fluorinated silica glass (SiOF) at 7 at.% F (simulated as Si$_{36}$F$_8$O$_{68}$), reaction Si-F + H2S → Si-SH + HF of one molecule with one Si-F bond, attack at a single representative 1.58 Å bond, on a four-coordinate Si with F at 1.58 Å and O at 1.60, 1.60 and 1.62 Å, departing F bound to 1 Si by r2SCAN on r2SCAN+rVV10 geometries (remark: the same calculation in r2SCAN+rVV10 missed its lab check on reaction energies; the glass is a bond-switching model) -> reaction energy ΔE (from the isolated molecule and bare glass, byproduct released as gas, negative if favorable) 1.19 eV
reaction CoCl$_2$* + Si* -> CoCl* + SiCl* on silicon-terminated CoSi$_2$(111) precovered with 16.1 Si/nm², A = 1.12 nm² by rev-vdW-DF2 (remark: this method puts whole depositions too far uphill; it may split as it lands) -> ΔE$_{rxn}$ (species adsorbed separately) -0.02 eV
RuCl4* dissociation to RuCl3* + Cl* on the RuAl(110) surface exposing both Al and Ru by optB88-vdW//rev-vdW-DF2 (remark: this method puts whole depositions too far uphill) -> ΔE$_{rxn}$ (species adsorbed separately) 0.38 eV
the reaction Pt(CH2CHCH2)2* + H* → Pt(CH2CHCH2)* + CH3CHCH2* on Pt(111) by RPBE//rev-vdW-DF2 (remark: this method puts whole depositions too far uphill) -> ΔE$_{rxn}$ (species adsorbed separately) -0.37 eV
the reaction SiH3CH3* → SiH2CH3* + H* on Si-terminated IrSi(011) (axes b < a < c) precovered with 8.9 CH3 per nm², 1.57 nm² cell by optB88-vdW//rev-vdW-DF2 (remark: not checked against measurements; the layer rearranges into a lower form than its reference; the layer has a lower arrangement that the search missed) -> ΔE$_{rxn}$ (species adsorbed separately) -0.57 eV
reaction Al(C2H5)(dmap)* → Al(dmap)* + C2H5* on Al/Cu-terminated θ-CuAl2(101), dmap: 1-dimethylamino-2-propoxide by r2SCAN+rVV10//rev-vdW-DF2 (remark: this method puts whole depositions too far uphill) -> ΔE$_{rxn}$ (species adsorbed separately) 0.08 eV
transfer of one hydrogen atom from N$_2$H$_4$* to the surface, leaving NH$_2$NH*, on Rh(111) initially covered with 1.3 Cp rings/nm², A = 1.57 nm² by rev-vdW-DF2 (remark: not checked against measurements) -> ΔE$_{rxn}$ (species adsorbed separately) -0.46 eV
GaN(0001) surface with hydrogen adatoms, reaction GeH4(g) + H* → GeH3* + H2(g) (exchange with a surface group; the molecule's H atom bonds to the surface group's H atom, and the rest of the molecule stays on the surface) at a surface Ga atom, fractional H surface coverage 0.75, slab supercell with 1.05 nm² surface area per side by r2SCAN+rVV10 (remark: not checked against measurements) -> E(adsorbed products) − E(separated reactants), before desorption -0.39 eV, energy of desorption of the gaseous product -0.04 eV
amorphous phase of La$_2$Si$_2$O$_7$, reaction La-O + H2 → La-H + H-O of one molecule with one La-O bond, one representative site: d(La–O) = 2.64 Å, attacked La neighbors 8 O, leaving O neighbors 1 Si + 3 La, ∠La–O–X = 94°, 98°, 113° from this bond by r2SCAN on r2SCAN+rVV10 geometries (remark: the same calculation in r2SCAN+rVV10 missed its lab check on reaction energies; a learned potential made the glass; other bonds change too; the search is unsure in glasses with a metal; the attacked bond doesn't fully break) -> overall reaction energy from the free gas molecule and guest-free glass to the product (negative if downhill) 1.55 eV
Ge(111), with one H on each top Ge atom, etch step (*Ge)SiF3 + HF(g) + H2O(g) → *GeH + H2O(g) + SiF4(g) (HF breaking the last Si-Ge back bond, with H2O as the proton's relay), 1.25 nm² cell by r2SCAN+rVV10 (remark: not checked against measurements; other bonds change too) -> ΔE$_{rxn}$ with reactants and products at infinite separation -1.12 eV, reaction energy ΔE$_r$ (free reactants to adsorbed products, desorption excluded) -1.57 eV, energy change on desorption of both gaseous product molecules 0.45 eV
the reaction H2O* → OH* + H* on Mo(321) precovered with 6.3 I per nm², 1.11 nm² cell by r2SCAN+rVV10//rev-vdW-DF2 (remark: not checked against measurements) -> ΔE$_{rxn}$ (species adsorbed separately) -1.32 eV
SiH$_3$CH$_3$(a) → SiH$_2$CH$_3$(a) + H(a) on Si-terminated NbSi$_2$(10-12) predosed to a coverage of 6.5 Br atoms/nm², A = 1.53 nm² by r2SCAN+rVV10//rev-vdW-DF2 (remark: not checked against measurements; the surface itself rearranges; an adsorbed state may be short-lived) -> ΔE$_{rxn}$ (species adsorbed separately) -0.28 eV